Calculated properties

Q: What does RPBE//r2SCAN+rVV10 give for the etch step *HfBr3 + HBr(g) → *HfBr3-Br + H (on 1 O), where Br is shared with Hf and Hf (HBr splitting its H-Br bond; once the site has reacted with 3 HBr) on bare amorphous HfO2 (1.19 nm² cell) (remark: not checked against measurements; one patch of a glass that a learned potential made)?
A: The E$_{ads}$ of the reactant prior to reaction (more negative = stronger binding) is 0.12 eV.

Q: What does harmonic transition-state theory on rev-vdW-DF2 give for the SiH$_2$I$_2$* → SiHI$_2$* + H* step on Si-terminated CoSi$_2$(111) at a PF$_3$ precoverage of 1.8 nm⁻² (periodic surface cell of 1.12 square nanometres) (remark: this method missed its lab check on clean surfaces' barriers; any barrier to entering the layer is left out)?
A: The log10(reaction probability per collision from the gas) at 300 °C, site blocking by the layer ignored is -2.7.

Task: estimate the LC-ωPBE-D3(BJ)/SMD//B3LYP-D4 result for the solution-phase reaction H₂O₂ + AlCl₂(AsH₂)(H₂O) → H₂O + AlCl₂(OAsH₂)(H₂O) (solvent: water) (1 mol dm⁻³ in pure water, undissociated forms, no explicit solvent) (remark: checked against only a few measurements).
Answer: reaction Gibbs energy Δ$_r$G at 25 °C -389.0 kJ mol⁻¹

Task: estimate the transition-state theory on r2SCAN+rVV10 result for the etch step CH3F(g) → CH3 (on 1 S) + F (on 1 Zn) (CH3F breaking its C-F bond) on zb-ZnS(110), bare (in-plane supercell area: 1.22 nm2) (remark: not checked against measurements).
Answer: base-10 logarithm of the forward rate per unoccupied site in s⁻¹, from the gas at 1 Torr, 25 °C -9.3, base-10 logarithm of the forward rate per unoccupied site in s⁻¹, from the gas at 1 Torr, 250 °C -4.6, base-10 logarithm of the forward rate per unoccupied site in s⁻¹, from the gas at 1 Torr, 600 °C -1.8, log10 of the first-order rate constant in s⁻¹ for reaction of the adsorbed reactant at 25 °C -7.0, log10 of the first-order rate constant in s⁻¹ for reaction of the adsorbed reactant at 250 °C 0.8 and log10 of the first-order rate constant in s⁻¹ for reaction of the adsorbed reactant at 600 °C 5.1

Q: What does HSE06 + transition-state theory with r2SCAN prefactors give for O interstitial in amorphous In-Ga-Zn-O (In:Ga:Zn = 3:1:1) (per-site values, averaged) (remark: a learned potential made the glass; not checked against measurements; it may sooner change its charge at most sites; a lower hop is often missed)?
A: The log10(rate/s⁻¹) of O-O bond migration to a new O pair, lowest barrier, q = 0, T = 100 °C is -5.4, the log10(rate/s⁻¹) of O-O bond migration to a new O pair, lowest barrier, q = 0, T = 250 °C is 0.0 and the log10(rate/s⁻¹) of O-O bond migration to a new O pair, lowest barrier, q = 0, T = 400 °C is 3.0.

Q: What does BEEF-vdW on rev-vdW-DF2 geometries give for an ordered monolayer of the thiol C6H5F9S (R-SH → RS* + ½ H2, R = 1H,1H,2H,2H-perfluorohexyl) on clean (100) facet of TiN (remark: not checked against measurements; a small difference, which magnifies errors)?
A: The differential reaction energy per molecule from 2.80 to 3.20 molecules/nm² (negative = favorable) is -1.1 eV and the differential reaction energy per molecule from 3.20 to 3.74 molecules/nm² (negative = favorable) is -1.5 eV.

Task: estimate the r2SCAN result for the N-H pair (N$_{O}$–H$_{i}$) in InGaZnO$_4$ (P2/m) (cation-ordered model, O sublattice site surrounded by 2 Ga + 2 Zn at 2.03 Å on average, spin moment 1 μB at charge +3 and 0 μB at charge +2, higher-energy local minimum at charge +2) (remark: one charge is never the lowest (negative U); the pair isn't bound at some charges; one charge would lose its carrier to a band; from an extrapolated curve; such barriers missed their lab check, and real ones can be far lower).
Answer: classical electron-capture energy barrier from the crossing of the configuration-coordinate curves, initial charge +3 0.04 eV, E$_b$ (Marcus), electron capture, q = +3 0.07 eV, classical hole trapping barrier from configuration-coordinate potential energy curves, defect charge +2 before capture 0.31 eV and E$_b$ (Marcus), hole capture, q = +2 0.31 eV

Task: estimate the HISS + one-dimensional multiphonon theory with HSE06 coupling result for Mn on Al's site in wurtzite AlN (P63mc) (net spin 2 μB at charge +2 and 3 μB at charge +1) (remark: other routes probably dominate; such values missed their lab check badly, and real capture can be far faster).
Answer: hole-capture cross section of the +1 charge state at 300 K, direct multiphonon process 1.1e-21 cm²

Q: What does r2SCAN+rVV10 give for one H2O molecule in MgSiO$_3$ glass (at one cell's bottleneck, in a ring of 2 Mg, 5 Si and 7 O atoms, centred 1.65 Å from the nearest atom of the undisturbed glass, closest contact H to O 1.65 Å) (remark: not checked against measurements; a learned potential made the glass; for the intact gas, which may also react with the glass; a lower path may be missing)?
A: The overall permeation barrier along the optimal minimum-energy path (MEP) through the glass, referenced to the isolated gas species is 0.52 eV, the migration energy E$_m$ (deepest site to the peak of the lowest-barrier path across the glass) is 1.97 eV and the zero-point energy correction to the permeation barrier is 0.13 eV.

Q: What does ωB97X-D3(BJ) give for the gas-phase reaction of RhCl(PF₃) with PH₃ giving the oxidative-addition product RhH(PH₂)Cl(PF₃)?
A: The Hirshfeld atomic charge on rhodium in reactant 1 is 0.35 e, the r(P-H) for the reacting bond of reactant 2 is 1.42 Å, the MBO of the reacting P–H bond in reactant 2 is 0.98 and the Hirshfeld atomic charge q(P) in the second reactant is 0.02 e.

Q: What does r2SCAN give for H grain-boundary diffusion in the Σ = 11 (113)[1$\bar{1}$0] symmetric tilt GB of FCC Cu (remark: this method missed its lab check)?
A: The interstitial H migration energy along [1$\bar{1}$0] is 0.29 eV and the interstitial H migration energy along [33$\bar{2}$] is 0.34 eV.

Q: What does r2SCAN give for S substituting for O (SO) in ordered Hf$_{0.5}$Zr$_{0.5}$O$_2$ (Pc) (2Hf+1Zr-coordinated O site (mean 2.11 Å), net spin polarization 1 μB in the +1 charge state and 0 μB in the 0 charge state) (remark: one charge is never the lowest (negative U); the host also self-traps holes; from an extrapolated curve; such barriers missed their lab check, and real ones can be far lower)?
A: The classical hole trapping barrier from configuration-coordinate potential energy curves, defect charge 0 before capture is 0.00 eV.